Compound & Space group & Case & Theory & Electronic DOS in a window of about ±0.4 eV centered on the Fermi energy [states/eV per atom] \\
\hline
tetragonal SrCaRh$_{2}$Ge$_{2}$ & P4mm, No. 99 & Ta atom occupying a Ca lattice site (TaCa), 1/4 substitution & GGA-PBEsol & 0.547 \\